{"compound": "one added water molecule (whole or as two hydroxyls) in amorphous Ga-Zn oxide (Ga:Zn = 1:1)", "system": "charge 0, as two hydroxyls, with O bonded to Ga at 1.85 Å, Zn at 1.99 Å, Zn at 2.49 Å, and O bonded to Ga at 1.98 Å, Zn at 2.01 Å, Zn at 2.09 Å", "method": "r2SCAN", "remark": "a learned potential made the glass", "highest harmonic wavenumber of the defect's atoms, with the host held [cm-1]": 3660, "mean Bader charge of that O [e]": -1.31}
{"compound": "amorphous Ta2O5 with 4.7 OH per nm²", "system": "reaction [C5H7O2]* + HfCl4 → Cl* + [C5H7O2]HfCl3* at a full inhibitor layer of acetylacetone (enol) (bound by Hacac + OH* → C5H7O2* + H2O; 3.1 per nm²), 1.27 nm² cell, gas at 10 Pa", "method": "transition-state theory on rev-vdW-DF2//r2SCAN+rVV10", "remark": "not checked against measurements; from a constrained structure, not a true saddle; in the adsorbed product the ligand only bridges to the surface; one patch of a glass that a learned potential made; the product can fall back, so it assumes a further step that takes 1 s; the slab has a lower form; the top may be a constrained point on the way into the layer; with estimated vibrations", "log10 of the net rate per site in s⁻¹, ignoring competing reactions (150 °C)": -7.0, "log10 of the net rate per site in s⁻¹, ignoring competing reactions (250 °C)": -5.7, "log10 of the net rate per site in s⁻¹, ignoring competing reactions (350 °C)": -6.4}
{"compound": "tetragonal polymorph of ZrO2 (P42/nmc) with 3.12% of its cation sites taken by Zn and 3.12% by W", "system": "stress-free, Zr30ZnWO64 SQS supercell, one configuration", "method": "HSE06", "remark": "not checked against measurements; the tetragonal cell is distorted, and is tetragonal only on average", "calculated band gap (counting any defect levels) [eV]": 4.7}
{"compound": "thermal ALD of CuAl2 on Al-terminated θ-CuAl2(001) from Cu(hfac)(vtms), then AlI3, then H2", "system": "doses: 10 Pa for 2 s then 100 Pa for 10 s then 100 Pa for 10 s, with 5 s purges, hfac: hexafluoroacetylacetonate, vtms: vinyltrimethylsilane, SiC5H12", "method": "a mean-field microkinetic model on optB88-vdW//rev-vdW-DF2 (worse than guessing on published processes)", "remark": "this model missed its lab check; the model has no sink for the precursor's carbon, so any that stays limits growth; saturation is unsure, as dense layers rebuild the surface; no growth of CuAl2, with solid Al2O3 favoured; that may be false, as this functional puts deposition too far uphill; not yet steady", "net Al growth per cycle (200 °C) [atoms/nm²]": -0.0080, "net Cu growth per cycle (200 °C) [atoms/nm²]": 0.00, "net Al growth per cycle (300 °C) [atoms/nm²]": -0.056, "net Cu growth per cycle (300 °C) [atoms/nm²]": -0.0081}